DFT results

compound	case	method	remark	result
polar orthorhombic (Pca21) Hf0.5Zr0.5O2 with Ba on 3.12% of the cation sites and compensating vacancies on 1.56% of the O sites	(111) film at +1% biaxial strain, one quasi-random Zr16Hf15BaO63 cell, uniform polarization reversal with oxygen crossing the cation planes, through Pbcm	HSE06 on r2SCAN+rVV10 geometries	-	calculated bandgap (at the transition state) 5.11 eV
planar-constrained hexagonal h-AlN with 12.5% of the cations replaced by Ga and 12.5% by La	stress-free, one quasi-random Al36Ga6La6N48 cell	HSE06 on r2SCAN+rVV10 geometries	this method missed its lab check	calculated bandgap (counting any defect levels) 2.86 eV
ZrO2:(La,H) in the polar Pca2₁ phase, 6.25% cation-site La and 3.12% anion-site H	stress-free, one quasi-random Zr30La2O62H2 cell	HSE06 on r2SCAN+rVV10 geometries	not checked against measurements	calculated bandgap (counting any defect levels) 5.35 eV
wz-AlN:Ca,Zr with 16.7% Ca and 16.7% Zr as percentages of all cation sites	(0001) film at +3% biaxial strain, one quasi-random Al32Ca8Zr8N48 cell, uniform polarization reversal through the layered hexagonal structure	HSE06 on r2SCAN+rVV10 geometries	-	calculated bandgap (at the transition state) 1.62 eV
monoclinic (P21/c) HfO2 with Y on 12.5% of the cation sites and W on 6.25% of the cation sites	stress-free, one quasi-random Hf26Y4W2O64 cell	HSE06 on r2SCAN+rVV10 geometries	not checked against measurements	calculated bandgap (counting any defect levels) 3.76 eV
zinc blende AlN with Be on 16.7% of the cation sites and Sn on 16.7% of the cation sites	stress-free, one quasi-random Al32Be8Sn8N48 cell	r2SCAN+rVV10	the same calculation in HSE06 missed its lab check	calculated bandgap (counting any defect levels) 2.75 eV
(111) superlattice composed of the perovskites BaTiO3 and CaTiO3	1 and 1 cation planes in turn, stress-free, space group R3	HSE06 on r2SCAN+rVV10 geometries	not checked against measurements	calculated bandgap 4.13 eV
zinc blende Zn0.67Mg0.33O doped with Ti on 4.17% of cation sites, charge-compensated by cation vacancies on 4.17% of cation sites	stress-free, one quasi-random Zn28Mg16Ti2O48 cell	HSE06 on r2SCAN+rVV10 geometries	this method missed its lab check	calculated bandgap (counting any defect levels) 2.88 eV